DFT results

| Formula | Space group | Case | Method | Remark | Result |
|---|---|---|---|---|---|
| CdGeS₂ | I4/mcm | +3.6% biaxial strain in the (001) plane | DFT (LDA) | doubtful: it includes the strain energy of another functional's geometry | E_strained − E_unstrained 16.62 meV per atom |
| CdTe | - | +0.75% biaxial strain in the (001) plane | DFT (LDA) | - | E_strained − E_unstrained 0.510 meV per atom; average in-plane stress (tensile positive) 0.323 GPa |
| AlB₂N₃ | Cmc2₁ | -1.6% biaxial strain in the (010) plane | MACE-MPA-0 (machine-learned potential) | - | E_strained − E_unstrained 6.714 meV per atom; average in-plane stress (tensile positive) -9.256 GPa |
| Sc₂InGaO₆ | R3 | -2% biaxial strain in the (11-20) plane | MACE-MPA-0 (machine-learned potential) | - | E_strained − E_unstrained 8.102 meV per atom; average in-plane stress (tensile positive) -5.654 GPa |
| MgO | - | +2.4% biaxial strain in the (111) plane, other dimensions held | PET-OMAD-S (machine-learned potential) | - | E_strained − E_unstrained 13.19 meV per atom; average in-plane stress (tensile positive) 8.760 GPa |
| Hf₂WMo₃N₆ | P3m1 | +1.6% uniaxial strain along [0001] | PET-OMAD-S (machine-learned potential) | - | E_strained − E_unstrained 4.356 meV per atom; uniaxial tensile stress (negative in compression) 8.261 GPa |
| ordered Ga₀.₅In₀.₅N | R3̄m | -3.6% biaxial strain in the (0001) plane | PET-MAD-S 1.6 (machine-learned potential) | - | E_strained − E_unstrained 48.34 meV per atom; average in-plane stress (tensile positive) -20.88 GPa |
| In2GaAsSb2 | Pmn21 | -1.2% uniaxial strain along [100] | DFT-r2SCAN | - | E_strained − E_unstrained 1.217 meV per atom; uniaxial tensile stress (negative in compression) -0.954 GPa |
| InGaSeTe | Ima2 | +1.5% biaxial strain in the (001) plane | DFT-PBE | - | E_strained − E_unstrained 1.738 meV per atom; average in-plane stress (tensile positive) 0.668 GPa |
| Cd5S2SeTe2 | I-4m2 | -2.4% uniaxial strain along [001] | AM05 | - | E_strained − E_unstrained 1.348 meV per atom; uniaxial tensile stress (negative in compression) -0.547 GPa |
| B1 LaP | - | -2.4% biaxial strain in the (001) plane | PET-OMat-S (machine-learned potential) | - | E_strained − E_unstrained 18.62 meV per atom; average in-plane stress (tensile positive) -4.779 GPa |
| FePdNi | Imm2 | -3% uniaxial strain along [010] | MACE-MPA-0 (machine-learned potential) | - | E_strained − E_unstrained 2.510 meV per atom; uniaxial tensile stress (negative in compression) -1.714 GPa |
| LaYO₃ | P3̄m1 | +1% biaxial strain in the (10-10) plane, other dimensions held | MACE-MPA-0 (machine-learned potential) | - | E_strained − E_unstrained 2.313 meV per atom; average in-plane stress (tensile positive) 2.386 GPa |
| HfTi₂VO₈ | Pmmm | +1% uniaxial strain along [001] | MACE-MPA-0 (machine-learned potential) | - | E_strained − E_unstrained 1.217 meV per atom; uniaxial tensile stress (negative in compression) 3.450 GPa |
| Cs₂PtC₂ | P3̄m1 | +4.5% uniaxial strain along [0001] | PET-OMat-S (machine-learned potential) | - | E_strained − E_unstrained 44.33 meV per atom; uniaxial tensile stress (negative in compression) 9.700 GPa |
| ordered NbAs₀.₁₂₅P₀.₈₇₅ | C2 | -0.75% biaxial strain in the (001) plane | PET-MAD-S 1.6 (machine-learned potential) | - | E_strained − E_unstrained 2.259 meV per atom; average in-plane stress (tensile positive) -2.967 GPa |
| AlBNP | P6̄m2 | +2% uniaxial strain along [11-20] | PET-OMat-S+D3(BJ) (machine-learned potential) | - | E_strained − E_unstrained 6.179 meV per atom; uniaxial tensile stress (negative in compression) 6.994 GPa |
| antifluorite Li₂S | Fm3̄m | +2.4% biaxial strain in the (110) plane | SevenNet-l3i5 (machine-learned potential) | - | E_strained − E_unstrained 4.563 meV per atom; average in-plane stress (tensile positive) 1.859 GPa |
| In₅Al₃P₇As | Cm | -1.5% biaxial strain in the (001) plane | GFN1-xTB (tight binding) | - | E_strained − E_unstrained 2.714 meV per atom; average in-plane stress (tensile positive) -1.205 GPa |
| AuNiPdSn | P3m1 | -3% biaxial strain in the (11-20) plane, other dimensions held | DFT-PBEsol | doubtful | E_strained − E_unstrained 30.12 meV per atom |
| Ga₃PAsSb | P3m1 | -0.75% biaxial strain in the (0001) plane | DFT-PBEsol | - | E_strained − E_unstrained 1.378 meV per atom; average in-plane stress (tensile positive) -1.131 GPa |
| SnGe₂SiO₈ | Imm2 | +3% biaxial strain in the (100) plane, other dimensions held | rigid-ion Morse (force field) | - | E_strained − E_unstrained 25.71 meV per atom; average in-plane stress (tensile positive) 11.94 GPa |
| ordered Hf₀.₂₅Ti₀.₇₅O₂ | C222 | +4.5% biaxial strain in the (010) plane, other dimensions held | MACE-MPA-0+D3(BJ) (machine-learned potential) | - | E_strained − E_unstrained 62.06 meV per atom; average in-plane stress (tensile positive) 15.89 GPa |
| Sc₃In₂Al₃N₈ | Cm | +1.5% biaxial strain in the (010) plane | PET-OMat-S (machine-learned potential) | - | E_strained − E_unstrained 4.307 meV per atom; average in-plane stress (tensile positive) 4.016 GPa |